silver plumbite (C2/c, no. 15), +2.4% biaxial strain in (010), no Poisson relaxation | SCAN+rVV10 | calculated E<sub>gap</sub> 1.60 eV
O6 Pb2 Sn1 Ti1 (P4mm, no. 99) | GGA-PBEsol | calculated E<sub>gap</sub> 1.68 eV
Al1 As2 In5 P4 (P3m1, no. 156), +1.6% (0001) biaxial strain | evGW0@r2SCAN | calculated E<sub>gap</sub> 1.19 eV
Pt2 S8 Se2 Sn3 (P3m1, no. 156), -1% uniaxial deformation along [11-20] | optPBE-vdW | calculated E<sub>gap</sub> 0.33 eV
Al6 Hf1 Os3 Ti2 (Imm2, no. 44) | LAK | calculated E<sub>gap</sub> 0.39 eV
Cd4SSeTe2 (P3m1) | DD-r2SCANH | calculated E<sub>gap</sub> 1.29 eV
O8 Sn1 Sr4 Ti1 (C2/m, no. 12) | RS-DDH | calculated E<sub>gap</sub> 5.77 eV
Ge5 Si1 (P3m1, no. 156), +1.6% uniaxial deformation along [0001] | GFN1-xTB (tight binding) | calculated E<sub>gap</sub> 0.18 eV
Al2 Mg1 O6 Ti1 (R3, no. 146), -3.6% uniaxial deformation along [0001] | GGA-PBEsol | calculated E<sub>gap</sub> 3.34 eV
Cu2 Ni1 Sn2 (P-6m2, no. 187), +3.6% shear deformation between [1-100] and [0001] | GGA-PBEsol | calculated E<sub>gap</sub> 0.00 eV
NaY2AgSe4 (P2/m), -2% uniaxial strain along [010] | HSE06 hybrid DFT | calculated E<sub>gap</sub> 2.36 eV
Al3 Cu1 Pd2 Zr3 (P-62m, no. 189) | PBEsol+DMFT | calculated E<sub>gap</sub> 0.00 eV
ordered AlP<sub>0.875</sub>As<sub>0.125</sub> (P3m1, no. 156), same cell size and shape as Ga<sub>8</sub>P<sub>7</sub>As | HSEsol | calculated E<sub>gap</sub> 2.26 eV
Mo1 S3 Sn2 Te3 (P3m1, no. 156) | HSE06 hybrid DFT | calculated E<sub>gap</sub> 0.00 eV
Hg1 Te3 Zn2 (P3m1, no. 156), +1.2% shear deformation between [1-100] and [11-20] | GGA-PBEsol | calculated E<sub>gap</sub> 0.21 eV
Ge2 Ir1 La1 Pd1 (I-4m2, no. 119) | HSE06 hybrid DFT | calculated E<sub>gap</sub> 0.00 eV
Mg6 O7 Zn1 (Immm, no. 71) | HSE12 | calculated E<sub>gap</sub> 5.89 eV
YPt3B2 (P6/mmm) | GGA-PBEsol | calculated E<sub>gap</sub> 0.00 eV
molybdenum disulfide (R3m, no. 160), same cell size and shape as MoSe<sub>2</sub> | GW (G0W0@HSE06) | calculated E<sub>gap</sub> 1.01 eV
S1 Sn1 Te7 Zr3 (P3m1, no. 156), -3.6% (0001) biaxial strain | optB88-vdW | calculated E<sub>gap</sub> 0.00 eV
Al2 In1 N5 Sc2 (C2/m, no. 12) | r2SCAN meta-GGA | calculated E<sub>gap</sub> 2.21 eV
Br2 Cl4 Pd1 Se2 (P-1, no. 2), at a pressure of 2 GPa | HISS+SOC | calculated E<sub>gap</sub> 2.83 eV
CsAgBr2 (P4/mmm) | B1WC | calculated E<sub>gap</sub> 2.41 eV
RbLiCl2 (Cmcm) | BEEF-vdW | calculated E<sub>gap</sub> 5.31 eV
HfSSe (Pnma) | DD-RSH-CAM | calculated E<sub>gap</sub> 1.48 eV
Mg1 Rh5 (P-62m, no. 189), +2% biaxial strain in (0001), no Poisson relaxation | N12 | calculated E<sub>gap</sub> 0.00 eV
Al1 As1 In3 N2 P1 (P1, no. 1), -1% uniaxial deformation along [001] | r2SCAN+D3(BJ)-ATM | calculated E<sub>gap</sub> 0.56 eV
Ga1 In4 P4 Sb1 (Imm2, no. 44), at a pressure of 3 GPa | GW (G0W0@r2SCAN) | calculated E<sub>gap</sub> 1.06 eV
ordered Mg<sub>0.8</sub>Hg<sub>0.2</sub>S (R3m, no. 160) | evGW0@PBEsol | calculated E<sub>gap</sub> 2.34 eV
Cu2 Ga2 Se1 Te3 (C2, no. 5), -2.4% (001) biaxial strain | r2SCAN meta-GGA | calculated E<sub>gap</sub> 0.73 eV
Cu2 O1 Se1 (I-42d, no. 122) | HSE06 hybrid DFT | calculated E<sub>gap</sub> 0.00 eV
thallium(I) orthovanadate (Imm2, no. 44), +0.75% uniaxial deformation along [100] | DFT-LDA | calculated E<sub>gap</sub> 2.39 eV